DFT results

Q: What does r²SCAN give for the (110) surface of SnSi2O6 (C2/c)?
A: The γ<sub>surf</sub> is 1.08 J/m^2.

Task: estimate the r²SCAN result for the (111) surface of Mg3Al4Ir(HPO4)4(PO4)4·8H2O (P1) (remark: perhaps lowered by a distortion).
Answer: γ<sub>surf</sub> 0.90 J/m^2

Q: What does r²SCAN give for the (10-1) HfZr<sub>2</sub>C<sub>2</sub> surface (C2/m)?
A: The γ<sub>surf</sub> is 1.96 J/m^2.

Task: estimate the GGA-PBEsol result for the (100) Hf<sub>4</sub>NbN<sub>5</sub> surface (I4/m).
Answer: γ<sub>surf</sub> 2.18 J/m^2

Task: estimate the r²SCAN result for the (20-1) ordered AgIn<sub>0.75</sub>Al<sub>0.25</sub>Se<sub>2</sub>O<sub>8</sub> surface (C2/m).
Answer: γ<sub>surf</sub> 0.29 J/m^2

Q: What does r²SCAN+rVV10 give for the (210) surface of dimorphite (tetraarsenic trisulfide) (Pnma)?
A: The γ<sub>surf</sub> is 0.16 J/m^2.

Q: What does r²SCAN give for the (112) surface of BaGd2ZnO5 (Pnma)?
A: The γ<sub>surf</sub> is 1.09 J/m^2.

Task: estimate the r²SCAN+rVV10 result for the (110) La<sub>2</sub>AlSb<sub>4</sub> surface (P-4m2).
Answer: γ<sub>surf</sub> 0.79 J/m^2

Q: What does r²SCAN give for the (010) surface of Ca2MnGaO5 (Ima2)?
A: The γ<sub>surf</sub> is 1.20 J/m^2.

Task: estimate the r²SCAN result for the (110) chalcopyrite AuInSe<sub>2</sub> surface (remark: perhaps lowered by a distortion).
Answer: γ<sub>surf</sub> 0.14 J/m^2

Q: What does r²SCAN give for the (001) surface of Sc4ZrN5 (I4/mmm)?
A: The γ<sub>surf</sub> is 1.47 J/m^2.

Task: estimate the r²SCAN result for the (112) Ba<sub>5</sub>Bi<sub>2</sub>O<sub>2</sub> surface (P4/mmm).
Answer: γ<sub>surf</sub> 0.47 J/m^2

Q: What does r²SCAN give for the (11-20) Cd<sub>2</sub>In<sub>2</sub>O<sub>5</sub> surface (R3m)?
A: The γ<sub>surf</sub> is 0.90 J/m^2.

Task: estimate the r²SCAN+rVV10 result for the (10-14) surface of LiNbO3-type PbZnO3 (R3c) (remark: may be polar).
Answer: γ<sub>surf</sub> 1.42 J/m^2

Q: What does r²SCAN give for the (21-30) ScNi<sub>5</sub> surface (P6/mmm)?
A: The γ<sub>surf</sub> is 2.25 J/m^2.

Q: What does r²SCAN+rVV10 give for the (211) ordered ZnSn<sub>0.5</sub>Ge<sub>0.5</sub>As<sub>2</sub> surface (I-4)?
A: The γ<sub>surf</sub> is 0.87 J/m^2.